PtPd2Ti (Amm2)
functional: r2SCAN
optical reflectivity R at 450 nm: 62 %
optical reflectivity R at 550 nm: 61 %
optical reflectivity R at 633 nm: 63 %
optical reflectivity R at 650 nm: 63 %

Ac4Bi2N2S (C2/m)
functional: r2SCAN+rVV10
number of 5f electrons per actinium atom in filled states: 0.4
centre of gravity of the occupied Ac 5f states with respect to the Fermi energy: -2.69 eV
number of 2p electrons per nitrogen atom in filled states: 3.8
centre of gravity of the occupied N 2p states with respect to the Fermi energy: -2.06 eV
number of 3p electrons per sulfur atom in filled states: 4.4
centre of gravity of the occupied S 3p states with respect to the Fermi energy: -3.93 eV

ZnAu3Ag (P-1)
functional: r2SCAN
mean imaginary part of the interband dielectric function from 800 to 2500 nm: 36

Ir2CoScB2 (Cmmm)
functional: r2SCAN
C11: 480 GPa
C12: 131 GPa
C13: 187 GPa
C22: 426 GPa
C23: 208 GPa
C33: 410 GPa